First-principles data

Compound & Space group & Case & Method & Remark & Surface energy σ [J m⁻²] \\
\hline
AmCl3 & P63/m & (10-10) surface, 12.7 Å film & HSE06 & doubtful: it includes the strain energy of another functional's geometry & -0.08 \\
RbKCd2As2 & P-3m1 & (11-20) surface, 4.5 Å film & HSE06 & - & 0.34 \\
Sr3Si2As4 & C2/c & (001) surface, 12.4 Å film & PBEsol & - & 0.47 \\
osmium thallium oxide OsTlO$_{3}$ & R$\bar{3}$ & (10$\bar{1}$1)-oriented surface, 9.0-Å-thick slab & r²SCAN & - & 0.44 \\
Zr2Co2Au & P4/mbm & (100) surface, 3.4 Å film & EAM (force field) & - & 1.89 \\
Hf-Rh-Pd-Sn compound HfRhPdSn & F$\bar{4}$3m & (110)-oriented surface, 4.6-Å-thick slab & PBEsol & - & 1.42 \\
FeCo2 & C2/m & (110) surface, 10.2 Å film & PBEsol & - & 2.86 \\
Ru-Ni-Al compound RuNi$_{3}$Al$_{4}$ & P4/mmm & (110)-oriented surface, 4.2-Å-thick slab & HSE06 & doubtful: it includes the strain energy of another functional's geometry & 2.03 \\
lithium strontium arsenide Li$_{4}$SrAs$_{2}$ & R$\bar{3}$m & (11$\bar{2}$0)-oriented surface, 6.6-Å-thick slab & mBEEF & doubtful: it includes the strain energy of another functional's geometry & 0.86 \\
Ti-Cr compound Ti$_{2}$Cr & I4/mmm & (101)-oriented surface, 14.5-Å-thick slab & LDA & doubtful: it includes the strain energy of another functional's geometry & 2.68 \\
L12 PtNi$_{3}$ & - & (311)-oriented surface, 6.5-Å-thick slab & HSE06 & doubtful: it includes the strain energy of another functional's geometry & 1.53 \\
FePd5 & Cmmm & (010) surface, 11.4 Å film & MEAM (force field) & - & 1.78 \\
CeCu2Si2 & I4/mmm & (100) surface, 4.0 Å film & r2SCAN+D3(BJ)+SOC & doubtful: it includes the strain energy of another functional's geometry & 1.98 \\
Hf5MnFe4 & P4/mmm & (110) surface, 8.8 Å film & r2SCAN+rVV10 & doubtful: it includes the strain energy of another functional's geometry & 2.35 \\
W4Rh5Zn & P4/mmm & (101) surface, 5.4 Å film & SevenNet-l3i5 (machine-learned potential) & - & 2.35 \\
potassium manganese fluoride KMnF$_{3}$ & P2$_{1}$/m & (100)-oriented surface, 8.8-Å-thick slab & r²SCAN & not the ground state; doubtful: it includes the strain energy of another functional's geometry & 0.55 \\